Task: estimate the r2SCAN-D4/SMD//B3LYP-D4 result for the aqueous cleavage of the In-O bond of In(OH)2(H2O)-OIn(OH)2(H2O) (a cluster model of In2O3) by oxalic acid (explicit solvation by 3 further H2O, 1 mol dm⁻³ etchant, mechanism in which the metal first coordinates the new ligand) (remark: this method missed its lab check; includes the metal's uptake of water; the metal may hold too few waters; forms with a further bridge, which can be much lower, were left out).
Answer: Gibbs energy of the reactant complex relative to the separated reactants (25 °C) -91.5 kJ/mol, Gibbs energy of the first transition state relative to the separated reactants (In-O forms, 25 °C) -52.8 kJ/mol, Gibbs energy of the first intermediate relative to the separated reactants (with the bond whole and a new group other than water on the metal, 25 °C) -124.5 kJ/mol, Gibbs energy of the second transition state relative to the separated reactants (In-O forms, 25 °C) -96.0 kJ/mol, Gibbs energy of the second intermediate relative to the separated reactants (with the bond whole and a new group other than water on the metal, 25 °C) -148.7 kJ/mol and Gibbs energy of the product complex relative to the separated reactants (25 °C) -106.2 kJ/mol

Q: What does r2SCAN+rVV10 give for H2 adsorbed on a full inhibitor layer of ethanol (bound by EtOH + OH* → C2H5O* + H2O; 3.4 per nm²) on OH-terminated amorphous SiO2 (4.1 OH nm⁻²) (surface cell area 1.45 nm²) (remark: this method missed its lab check on layers' densities and losses; one patch of a glass that a learned potential made; the slab has a lower form)?
A: The molecular adsorption energy (negative if bound) is -0.10 eV.

Task: estimate the r²SCAN result for hydrogen interstitial (H_i) in a-In-Ga-Zn-O with In:Ga:Zn = 3:2:1 (charge state +1, present as –OH, cation shell of O: Ga (1.97 Å), Zn (2.13 Å), In (2.28 Å), second O neighbor of H at 1.62 Å) (remark: a learned potential made the glass; this method's wavenumbers just missed their lab check).
Answer: harmonic O-H stretch wavenumber 2942 cm-1, O-H bond length 1.003 Å and Bader charge of H 0.62 e

Task: estimate the transition-state theory on r2SCAN+rVV10 (no better than guessing on published processes) result for the initial uptake of bis(ethylcyclopentadienyl)ruthenium after the inhibitor (dimethylamino)trimethylsilane (100 Pa; a layer with a one-molecule gap in each cell wherever it stays) on clean Ru(0001) slab relative to AlN(0001) with NH3 on one quarter of the topmost Al atoms and NH2 on all the others (precursor partial pressure 10 Pa) (remark: this method missed its lab check on sticking probabilities; first steps on ideal surfaces, not a film's selectivity; this approach missed its lab check on selectivity; uptake on AlN may be too low; uptake on Ru(0001) may be too high).
Answer: log10 of the uptake rate on Ru(0001) over that on AlN (150 °C) 36.6, log10 of the uptake rate on Ru(0001) over that on AlN (250 °C) 30.5 and log10 of the uptake rate on Ru(0001) over that on AlN (350 °C) 26.3

Q: What does LAK on r2SCAN geometries give for an O atom (bonded to 3 Ga; 3.82 Å from the defect) at an O vacancy (charge +2; the missing O was bonded to 3 Ga; nearest metals Ga at 2.5 Å, Ga at 2.6 Å, Ga at 2.8 Å, Zn at 3.5 Å and Ga at 3.6 Å) in non-crystalline In–Ga–Zn oxide with [In]:[Ga]:[Zn] = 1:2:1 (remark: such values missed their lab check; a learned potential made the glass; includes a lasting rearrangement of the glass)?
A: The quadrupole coupling C_Q of ¹⁷O is 5.40 MHz.

Task: estimate the transition-state theory on rev-vdW-DF2//r2SCAN+rVV10 result for the reaction [C5H7O2]* + MoCl5 → Cl* + [C5H7O2]MoCl4* at a full inhibitor layer of acetylacetone (enol) (bound by Hacac + OH* → C5H7O2* + H2O; 2.8 per nm²), less one molecule per cell, on native copper oxide modeled as Cu2O(100) with 5.6 bridging OH nm⁻² (1.43 nm² surface unit cell, gas-phase pressure of 10 Pa) (remark: not checked against measurements; its electronic state is in doubt; with estimated vibrations).
Answer: log10 of the rate constant of the reaction from the adsorbed state in s⁻¹ (400 °C) 2.8

Task: estimate the r2SCAN + spin-orbit coupling result for AgRbF3 (I4/mcm, No. 140) (structure optimized with r2SCAN).
Answer: product ρλ of resistivity and mean free path (constant mean free path, along a) 43.0 ×10⁻¹⁶ Ω m², product ρλ of resistivity and mean free path (constant mean free path, along c) 22.8 ×10⁻¹⁶ Ω m² and product ρλ of resistivity and mean free path (constant mean free path, from the conductivity's mean over directions) 33.2 ×10⁻¹⁶ Ω m²

Task: estimate the r2SCAN+rVV10//rev-vdW-DF2 result for Al(N(CH3)2)2(EtCp) adsorbed on Al/Ni-terminated NiAl(110) (remark: the same calculation in rev-vdW-DF2 missed its lab check on binding energies).
Answer: harmonic free energy of adsorption at 10 Pa (200 °C) -1.04 eV, harmonic free energy of adsorption at 10 Pa (300 °C) -0.69 eV and harmonic free energy of adsorption at 10 Pa (400 °C) -0.34 eV

Q: What does r²SCAN give for wurtzite Al0.75Sc0.25N with 8.33% of the anions replaced by As (zero external stress, random alloy modelled by one Al36Sc12N44As4 SQS) (remark: the same calculation in r2SCAN+rVV10 missed its lab check)?
A: The optical permittivity perpendicular to c is 5.42 and the optical permittivity along c is 5.87.

Task: estimate the HSE06 ΔSCF on r2SCAN+rVV10 geometries result for an F atom (bonded to Ge of the surface; one of 2 alike) of reacted F2 (split into 2 × F (on Ge)) on bare Ge(100) in the p(2×2) buckled-dimer reconstruction (coverage = 0.78/nm2) (remark: other products may be lower).
Answer: core-level F 1s binding energy (from the vacuum level of the adsorbate-free surface, calibrated to one measured line) 688.61 eV

Q: What does HSE06 ΔSCF on r2SCAN geometries give for an In atom (neighbours O at 2.08, 2.13, 2.19, 2.26, 2.28 and 2.29 Å; nearest metal Ga at 3.00 Å; 3.1 Å from the defect) at interstitial H (charge +1; as a hydroxyl; nearest metals Ga at 2.3 Å, Ga at 2.3 Å, Zn at 2.7 Å, In at 2.8 Å and Zn at 3.0 Å) in non-crystalline In–Ga–Zn oxide with [In]:[Ga]:[Zn] = 2:1:2 (remark: not checked against measurements; a learned potential made the glass; without the cell's charged background, about 0.2 eV higher per unit of positive charge)?
A: The core-level In 3d binding-energy shift (relative to its element's mean in the defect-free film) is -0.10 eV.

Q: What does a mean-field microkinetic model on rev-vdW-DF2 (worse than guessing on published processes) give for thermal atomic layer deposition of Ru on Ru(0001) from Ru(dmbd)(CO)3 and N2H4, with the metal precursor dosed first (doses: 10 Pa for 2 s then 100 Pa for 10 s, with 5 s purges, dmbd: 2,3-dimethylbutadiene) (remark: this model missed its lab check; the model has no sink for the precursor's carbon, so any that stays limits growth; no growth of Ru, with solid C favoured; that may be false, as this functional puts deposition too far uphill; not yet steady)?
A: The net Ru growth per cycle (100 °C) is 0.00 atoms/nm².

Task: estimate the rev-vdW-DF2//r2SCAN+rVV10 result for the etch step *ReCl4 + *Cl → ReCl5(g) (the Re is an adatom, and takes Cl from the terrace) on Re(0001) with 3.8 Cl per nm² on its terrace (1.05 nm² cell) (remark: not checked against measurements).
Answer: reaction energy (to the adsorbed products, before desorption) 0.40 eV

Task: estimate the r²SCAN result for Pd5MgP (P4/mmm, No. 123) (remark: not checked against measurements).
Answer: electron-phonon coupling constant λ 0.175, transport electron-phonon coupling constant λ_tr (along a) 0.180, transport electron-phonon coupling constant λ_tr (along c) 0.174 and logarithmic average phonon energy ω_log 16.4 meV

Task: estimate the HSE result for a complex of substitutional aluminum on the silicon site and an oxygen monovacancy in Si2N2O (disilicon dinitride oxide) (Cmc2_1, No. 36) (charge 0, spin 1/2, about C1 symmetry, nucleus: Si with 1 O at 1.62 Å and 3 N at 1.72 to 1.74 Å, 3.02 Å from the atom with the most spin) (remark: this charge is never the stable one; the isotropic part lacks core polarization).
Answer: isotropic ²⁹Si hyperfine coupling a -11.9 MHz and axial ²⁹Si hyperfine coupling b (A∥ = a + 2b) -1.33 MHz

Q: What does PBE0-D3(BJ)//ωB97X-D3(BJ) give for the gas-phase dissociation MoF5(NHMe) → MoF5 + NHMe (remark: not checked against measurements)?
A: The bond dissociation energy at 0 K is 2.10 eV.